DFT results

## ZrNbO4F [P2221], Ta substituting for Zr, 1 in 4
DFT-LDA results
remark: doubtful: it includes the strain energy of another functional's geometry
substitution energy: 3.3 eV

## NbCuTe2(001) surface [No. 11], 20.6 Å film
r2SCAN+SOC results
density of states within about 0.2 eV of the Fermi level: 0.283 states/eV per atom

## Fe6IrGa [No. 166], Cd atom occupying a Ga lattice site (CdGa), 1 in 4
GGA-PBEsol results
density of states within about 0.4 eV of the Fermi level: 0.838 states/eV per atom
spin polarisation near the Fermi level: -18.03 %
net spin moment of the cell: 60.23 μB
largest spin moment on one atom: 2.564 μB

## LaO2(010) surface [No. 12], 6.1 Å film
MVS results
electron affinity: 0.6 eV

## lead tetraborate [No. 31], In atom occupying a Pb lattice site (InPb), 1 in 4
HSE results
lattice constant a: 10.86 Å
lattice constant b: 4.450 Å
lattice constant c: 4.237 Å
mean distance from the doped site to its 5 nearest neighbours: 2.412 Å
change in volume per atom: -0.376 %

## Zn6S5Te(100) surface [No. 5], 17.4 Å film
HISS results
remark: doubtful: it includes the strain energy of another functional's geometry
surface energy: 0.5 J/m2

## chalcopyrite AgGaS2 [I-42d], (110) surface, 8.0 Å film
DFT-LDA results
remark: doubtful: it includes the strain energy of another functional's geometry
surface energy: 0.6 J/m2

## Ba3LaAu4 [No. 123], neutral Au antisite on the La site (AuLa), 32-atom cell
GGA-PBEsol results
density of states within about 0.4 eV of the Fermi level: 0.726 states/eV per atom

## In4AlAs3Sb2 [R3m]
GGA-PBEsol results
density of states within about 0.4 eV of the Fermi level: 0.063 states/eV per atom

## Sc3SiC [Pm-3m], neutral Sc vacancy, 40-atom cell, from the pure elements
GAM results
remark: doubtful: it includes the strain energy of another functional's geometry
formation energy: 2.7 eV

## TaCo2Ni [No. 123]
r²SCAN results
lattice constant a: 3.658 Å
lattice constant c: 3.539 Å

## AlSCl [No. 11], neutral Cl vacancy defect (VCl), 48-atom cell
r2SCAN+D3(BJ) results
net spin moment of the cell: 1 μB
largest spin moment on one atom: 0.294 μB